First-principles data

Q: What does r²SCAN give for a (011) slab of orthorhombic AlIr4Sc3 in Pmmm (top layer half a plane of IrAl, then ScIr)?
A: The work function is 3.9 eV.